Calculated properties

GaN:Sn (P6₃mc) with [Sn] = 6.1×10²⁰ cm⁻³ (1.39% of Ga sites), neutral dopants in a periodic supercell, undoped r2SCAN lattice parameters, without SOC by TASK on r2SCAN geometries (remark: not checked against measurements) -> E_F − E_C (undoped host with the same number of electrons in jellium) 0.947 eV
NiAl (space group Pm-3m, #221), vacancy-assisted silicon migration, substituting for Al, as a complex with a vacant Al site by PBEsol on r2SCAN geometries (remark: the same calculation in r2SCAN missed its lab check; an upper bound) -> E_a for diffusion at constant c_v 1.83 eV
clean CoSi2(111) surface with Si–Co–Si trilayer termination, N atom (bonded to 2 C and Zr, and to Si of the surface; one of 3 alike) of intact adsorbed ZrCp(NMe2)3, areal coverage of 0.91 per square nanometer by PBEsol ΔSCF on r2SCAN+rVV10 geometries (remark: its lab check passed, but had no case like this) -> N 1s core-level binding energy (CLBE, Fermi-level reference, aligned to one measured peak) 399.16 eV
YAG (Y3Al5O12) (space group Ia-3d, #230), carbon atom occupying an yttrium lattice site by HSE06 (remark: this method missed its lab check) -> q_max (stable charge states) 1 e
amorphous In-Ga-Zn oxide (In:Ga:Zn = 3:1:2), In atom (bonded to 5 O at 2.09 to 2.24 Å), defect-free, quenched sample 2 by r2SCAN (remark: such values missed their lab check, which had only other elements; a learned potential made the glass) -> indium-115 quadrupolar coupling C_Q 189 MHz, asymmetry parameter η of the electric field gradient tensor 0.75
clean (110) facet of W, inhibitor layer of pentanenitrile (bound by BuCN → C5H8N* + ½ H2), cell footprint 1.48 nm² by rev-vdW-DF2//r2SCAN+rVV10 (remark: r2SCAN+rVV10 missed its lab check on layers' densities and losses) -> reaction energy per newly adsorbed molecule as the surface density rises from 0 to 0.7 molecules/nm² -3.03 eV, reaction energy per newly adsorbed molecule as the surface density rises from 0.7 to 1.3 molecules/nm² -3.25 eV, reaction energy per newly adsorbed molecule as the surface density rises from 1.3 to 2 molecules/nm² -3.25 eV, reaction energy per newly adsorbed molecule as the surface density rises from 2 to 2.7 molecules/nm² -2.21 eV, reaction energy per newly adsorbed molecule as the surface density rises from 2.7 to 3.4 molecules/nm² -0.24 eV
(2×1)-reconstructed Si(100) surface with each dimer atom capped by a single F, etch step (*Si)2(*SiF)Si• + NF3(g) → (*Si)2(*SiF)SiF + NF2(g) (the dangling bond taking F from NF3), computational cell spanning 1.18 nm² in the surface plane by HSE06-D3(BJ)//r2SCAN+rVV10 with a CCSD(T) cluster correction (remark: this method missed its lab check on barriers; semilocal DFT tends to lower or remove radicals' barriers) -> intrinsic activation barrier (referenced to the adsorbed reactants) 0.44 eV, ΔE‡ measured from the separated reactants 0.31 eV, reverse activation energy relative to the adsorbed products 3.65 eV, overall energy barrier (largest increase from any state to a subsequent one, including desorption) 0.44 eV
gas-phase reaction Se(NEt2)2 + H2O → Se(NEt2)(OH) + HNEt2 by transition-state theory on CCSD(T)//PBE0-D3(BJ) (remark: not checked against measurements; the barrier from the reactants' complex may be much higher) -> log10(k′/s⁻¹), with k′ the pseudo-first-order rate constant at 100 Pa co-reactant and 200 °C -12.2, log10(k′/s⁻¹), with k′ the pseudo-first-order rate constant at 100 Pa co-reactant and 300 °C -9.7, log10(k′/s⁻¹), with k′ the pseudo-first-order rate constant at 100 Pa co-reactant and 400 °C -7.9
ZrCp(NMe2)3 adsorbed on α-cristobalite SiO2(101) with 4.9 Si-CH3 per nm², adsorbed as the whole molecule, 0.61 per square nanometre by rev-vdW-DF2//r2SCAN+rVV10 (remark: not checked against measurements) -> E_ads (negative for stable adsorption) -0.55 eV
TaCl5 adsorbed on β-Si3N4(0001) with 6.0 F and 6.0 NH per nm², coverage 0.67 per nm², intact by rev-vdW-DF2//r2SCAN+rVV10 (remark: not checked against measurements) -> E_ads (negative for stable adsorption) -0.56 eV
parallel-plate capacitor of wurtzite-type Al0.67Sc0.33N(0001) with both Pt(111) plates grounded, 8 cation planes thick, ordered alloy with zigzag chains of the rarer cation, fcc Pt strained to fit the film, abrupt single-domain model, with 1/3 N removed for each outermost cation at its top interface, polarized toward the top interface by PBEsol on r2SCAN+rVV10 geometries (remark: not checked against measurements; a band edge may be pinned at the Fermi level) -> top-interface n-type SBH change from its stoichiometric value -1.75 eV
Al,F-codoped polar orthorhombic Hf0.5Zr0.5O2 (Pca2₁) with Al on 3.12% of cation sites and F on 1.56% of anion sites, stress-free boundary conditions, one quasirandom Zr16Hf15AlO63F simulation cell, whole-cell polarization switching that swaps polar and spacer layers by r2SCAN+rVV10 (remark: another path to the same state is lower) -> cell volume per cation at the saddle point 35.51 Å^3, computed bandgap energy (at the transition state) 5.08 eV
clean strained-Ge (001) surface (2×1, −1.5% in-plane strain), reaction Ge2H6(g) → GeH3* + GeH3* (dissociative adsorption; the two halves go to facing atoms of two dimer rows) at whichever two nearby dimer atoms give the lowest path (bare Ge and bare Ge), cell cross-section 2.48 nm² parallel to the surface by transition-state theory on r2SCAN+rVV10 (remark: this method missed its lab check on barriers; a lower path may exist) -> log10 r (r in s⁻¹ per free site), from the gas phase at 1 Torr and 300 °C 0.9, log10 r (r in s⁻¹ per free site), from the gas phase at 1 Torr and 400 °C 1.0, log10 r (r in s⁻¹ per free site), from the gas phase at 1 Torr and 500 °C 1.1, log10 of the surface reaction rate constant in s⁻¹, starting from the adsorbed state, at 300 °C 7.1, log10 of the surface reaction rate constant in s⁻¹, starting from the adsorbed state, at 400 °C 7.9, log10 of the surface reaction rate constant in s⁻¹, starting from the adsorbed state, at 500 °C 8.4
gas-phase dissociative ionization e⁻ + GeMeEt → GeEt + CH3⁺ + 2 e⁻ by PBE0-D3(BJ)//ωB97X-D3(BJ) (remark: not checked against measurements) -> thermochemical threshold E_th(0 K) 12.66 eV
hydroxylated monoclinic HfO2(-111), with 2.3 terminal OH, 2.3 bridging OH and 2.3 H2O per nm², reaction O-H* + SiMe3(NMe2) → O-SiMe3* + HNMe2 (first ligand exchange), calculated in a cell of 1.31 square nanometers by HSE06-D3(BJ)//r2SCAN+rVV10 (remark: r2SCAN+rVV10 missed its lab check on barriers; a higher saddle may lie on the way; a lower path may exist) -> transition-state energy above the adsorbed reactants 0.64 eV, E(TS) − E(separated reactants) -0.29 eV
one adsorbed molybdenum atom at a step with a triangular microfacet (B type) on the (111) surface of copper by transition-state theory on RPBE with r2SCAN+rVV10's prefactor (remark: the same calculation in r2SCAN+rVV10 missed its lab check on barriers; the adatom is metastable, as it's lower once it enters or rearranges the surface) -> per-path rate constant for hopping along the foot of the step at 25 °C 4.8e+08 s⁻¹, per-path rate constant for hopping along the foot of the step at 100 °C 2.5e+09 s⁻¹, per-path rate constant for hopping along the foot of the step at 250 °C 1.6e+10 s⁻¹, per-path rate constant for hopping along the foot of the step at 400 °C 4.5e+10 s⁻¹
hexagonal GaN, nickel atom occupying a gallium lattice site, charge 0, spin 3/2, about C3v symmetry, nucleus: Ni with 4 N at 1.94 to 1.95 Å, part of the defect and with the most spin by DD-PBE0 on HSE06 geometries (remark: transition-metal guests' couplings missed their lab check; the orbital term is left out, and may be large) -> ⁶¹Ni anisotropic hyperfine interaction constant b (A_∥ = a + 2b) 0.75 MHz
gas-phase dissociative electron attachment e⁻ + ZnCl(OPh) → ZnCl + OPh⁻ by ωB97M-V//ωB97X-D3(BJ) (remark: not checked against measurements) -> thermochemical threshold E_th(0 K) 0.68 eV
amorphous ternary oxide containing indium and zinc in a mole ratio of 1 to 3, Zn atom (bonded to 5 O at 1.99 to 2.16 Å), defect-free, melt-quenched sample 4 by LAK on r2SCAN geometries (remark: such values missed their lab check; a learned potential made the glass; the sign means little, as η is near 1) -> zinc-67 quadrupolar coupling C_Q 15.7 MHz
c-BN, germanium atom occupying a boron lattice site, +1 charge state, 1 × 10²⁰ defects per cm³, excluding phonon scattering by free carriers by HSE06 (partly with r2SCAN force constants) + T-matrix and Boltzmann transport (remark: the same calculation in r2SCAN missed its lab check on dopants that give free carriers; the defect's scattering is probably a little low; from a small supercell, whose images affect the defect strongly) -> reduction in lattice thermal conductivity at 300 K 59 %, 300 K thermal resistivity rise due to defects 1.6 m K/kW
wz-AlN:Zn,Ti with 16.7% Zn and 16.7% Ti as percentages of all cation sites, (0001) thin film under 0% biaxial strain, one quasirandom Al32Zn8Ti8N48 supercell, monodomain state by r2SCAN+rVV10 -> clamped-ion piezoelectric coefficient e33 -0.71 C/m², piezoelectric tensor component e33, internal-displacement contribution 2.32 C/m², frozen-ion elastic constant C33 422 GPa
isolated H⁰–Cd⁰ atom pair, lowest state found, referenced to the free atoms by scalar-relativistic MP2 (remark: not checked against measurements) -> pair interaction energy at an interatomic distance of 0.6 Å 61.69 eV, pair interaction energy at an interatomic distance of 0.7 Å 36.17 eV, pair interaction energy at an interatomic distance of 0.8 Å 21.90 eV, pair interaction energy at an interatomic distance of 0.9 Å 13.37 eV, pair interaction energy at an interatomic distance of 1 Å 8.043 eV, pair interaction energy at an interatomic distance of 1.1 Å 4.645 eV
gas-phase reaction GeCl3(acac) → GeCl2(acac) + Cl, acac: acetylacetonato by PBE0-D3(BJ) -> bond dissociation enthalpy at 298 K 329.3 kJ/mol, entropy change of the reaction at 298 K and 1 bar 141 J/(mol K)
InGaZnO4 in the amorphous phase, O atom (bonded to 1 In, 1 Ga and 1 Zn; 2.93 Å from the defect) at an O vacancy holding one H (charge +1; as H on metal; the missing O was bonded to 1 In, 1 Ga and 1 Zn; nearest metals Zn at 1.9 Å, Ga at 2.0 Å, In at 2.2 Å, Ga at 2.6 Å and Ga at 2.9 Å) by LAK on r2SCAN geometries (remark: such values missed their lab check; a learned potential made the glass; the sign means little, as η is near 1) -> C_Q (e²qQ/h) of ¹⁷O 4.81 MHz